First-principles data

Q: What does r2SCAN give for a regular C-C bond with added NH near the interface of SiO2 on the polar faces of 4H-SiC (model 4) (distance from interface 1 1.1 Å, within 4H-SiC, (0001) Si-face in contact with SiO2) (remark: one site in one model; shallow levels aren't counted; a lower structure may be missing; the defect moves or rebonds away from this site; its depth differs with its charge)?
A: The stable charge state in the p-type limit (E_F at the top of the 4H-SiC valence band) is 1 e and the stable charge state at the CBM of 4H-SiC is 0.00 e.